Calculated properties

With DFT-PBEsol, we obtain for NbTi2CN2 [Imm2, #44] a theoretical density of 6.378 g/cm^3, an avg. NN distance r_NN of 2.114 angstrom, a lattice parameter along the a axis of 3.039 angstrom, a lattice parameter b of 4.284 angstrom, a lattice parameter c of 9.145 angstrom and a mean bond length between the Ti site and its 6 nearest neighbours of 2.138 angstrom. With DFT-PBE, we obtain for MoCrC2 [R-3m, #166] a theoretical density of 7.437 g/cm^3, an avg. NN distance r_NN of 2.105 angstrom, a lattice parameter along the a axis of 3.029 angstrom, a lattice parameter c of 14.49 angstrom and a mean bond length between the Cr site and its 6 nearest neighbours of 2.084 angstrom. With DFT-PBE, we obtain for Ga4Al4Sb5As3 [P3m1, #156] a theoretical density of 4.583 g/cm^3, an avg. NN distance r_NN of 2.578 angstrom, a lattice parameter along the a axis of 4.262 angstrom, a lattice parameter c of 28.10 angstrom and a mean bond length between the Ga site and its 4 nearest neighbours of 2.621 angstrom. In experiments on Au (fc cubic, Fm-3m), the density is 19.3 g/cm³ (293 K). With DFT-PBE, we obtain for body-centered cubic gold a theoretical density of 18.21 g/cm^3, an avg. NN distance r_NN of 2.858 angstrom, a lattice parameter along the a axis of 3.300 angstrom and a mean bond length between the Au site and its 8 nearest neighbours of 2.858 angstrom. With DFT-PBEsol, we obtain for ordered PbS0.25Se0.75 [Pmmm, #47] a theoretical density of 8.213 g/cm^3, an avg. NN distance r_NN of 3.008 angstrom, a lattice parameter along the a axis of 4.278 angstrom, a lattice parameter b of 6.059 angstrom, a lattice parameter c of 8.562 angstrom and a mean bond length between the Pb site and its 6 nearest neighbours of 3.027 angstrom. Calculations on Pt2V2SSe7 [P3m1, #156] with PBE+D3(BJ) yield a theoretical density of 7.561 g/cm^3, an avg. NN distance r_NN of 2.493 angstrom, a lattice parameter along the a axis of 3.601 angstrom, a lattice parameter c of 21.06 angstrom and a mean bond length between the V site and its 6 nearest neighbours of 2.505 angstrom. When InF3 (R-3c) is measured, the density is 4.39 g/cm³ (hexagonal, 298 K) and a = 5.419, c = 14.43 Å (VF3 type). Calculations on indium(III) fluoride [R-3c, #167] with DFT-PBE yield a theoretical density of 4.343 g/cm^3, an avg. NN distance r_NN of 2.103 angstrom, a lattice parameter along the a axis of 5.589 angstrom, a lattice parameter c of 14.57 angstrom and a mean bond length between the In site and its 6 nearest neighbours of 2.103 angstrom. With DFT-PBEsol, we obtain for TiSnO4 [P-3m1, #164] a theoretical density of 2.415 g/cm^3, a lattice parameter along the a axis of 6.072 angstrom, a lattice parameter c of 19.86 angstrom and a mean bond length between the Sn site and its 4 nearest neighbours of 1.913 angstrom. Calculations on Sn2Pd3Sb2 [Cm, #8] with DFT-PBEsol yield a theoretical density of 9.224 g/cm^3, an avg. NN distance r_NN of 2.694 angstrom, a lattice parameter along the a axis of 12.66 angstrom, a lattice parameter b of 4.243 angstrom, a lattice parameter c of 5.540 angstrom and a conventional-cell β of 104.4 °. With PBE+D3(BJ), we obtain for TiTaS2Se2 [P3m1, #156] a theoretical density of 6.246 g/cm^3, an avg. NN distance r_NN of 2.489 angstrom, a lattice parameter along the a axis of 3.367 angstrom, a lattice parameter c of 12.21 angstrom and a mean bond length between the Ti site and its 6 nearest neighbours of 2.494 angstrom. With DFT-PBEsol, we obtain for CaCs2Cl4 [I4/mmm, #139] a theoretical density of 3.080 g/cm^3, an avg. NN distance r_NN of 2.878 angstrom, a lattice parameter along the a axis of 5.325 angstrom, a lattice parameter c of 17.02 angstrom and a mean bond length between the Ca site and its 6 nearest neighbours of 2.674 angstrom. Calculations on ordered HfSe1.25Te0.75 [Cm, #8] (Cm configuration, 50% heteroatomic pairs) with PBE+D3(BJ) yield a theoretical density of 7.898 g/cm^3, an avg. NN distance r_NN of 2.716 angstrom, a lattice parameter along the a axis of 26.26 angstrom, a lattice parameter b of 3.762 angstrom, a lattice parameter c of 6.532 angstrom and a conventional-cell β of 103.7 °.